Computed values

crystal	symmetry	theory	result
cubic Ir4InSe8	F-43m, No. 216	r2SCAN	per-atom electron population of the occupied In(5s) states 1.1; occupied In 5s band center relative to the Fermi level -5.98 eV; per-atom electron population of the occupied In(5p) states 1.5; per-atom electron population of the occupied Ir(5d) states 7.7; occupied Ir 5d band center relative to the Fermi level -2.49 eV; per-atom electron population of the occupied Se(4p) states 4.3
Sr2GdOsO6	C2/m	r2SCAN	Gd-projected spin moment magnitude from a calculation with spin-orbit coupling 6.79 Bohr magnetons; Os-projected spin moment magnitude from a calculation with spin-orbit coupling 1.33 Bohr magnetons
monoclinic ScOF	P21/c, No. 14	r2SCAN	electric field gradient (EFG) V_zz at scandium nuclei 2.06 ×10²¹ V/m²; EFG asymmetry parameter η at the Sc site 0.97; magnitude of the Sc quadrupole coupling constant 11.0 MHz; highest NQR transition frequency for Sc 2.11 MHz; electric field gradient (EFG) V_zz at oxygen nuclei 0.76 ×10²¹ V/m²; EFG asymmetry parameter η at the O site 0.41
monoclinic Pb2Cd2RbCs3	Pm, No. 6	r2SCAN	average Bader volume per Cs atom 45.9 Å3; average Bader volume per Rb atom 36.2 Å3; average Bader volume per Cd atom 41.8 Å3; average Bader volume per Pb atom 58.7 Å3
monoclinic V2MnLi2S6	C2/m, No. 12	r2SCAN	V/N 17.1 Å3/atom
orthorhombic SnAl3V12	Pmmm, No. 47	r2SCAN	D(E_F) 1.04 per eV per atom
tetragonal SnZn2Rh4V	P4/mmm, No. 123	r2SCAN	ΔH_f -0.50 eV per atom
Sr5ZrTi4O15	Cmmm	r2SCAN shifted to the HSE06 gap	long-wavelength refractive index 2.17; high-frequency dielectric constant ε_∞ 4.70; index of refraction n for 589 nm light 2.24; Δn (long-wavelength limit) 0.005; Δn at 589 nm 0.003; reciprocal dispersive power 21